compound	symmetry	functional	average volume per atom [Å3/atom]
CaGe2P2	P4_2mc	r²SCAN	22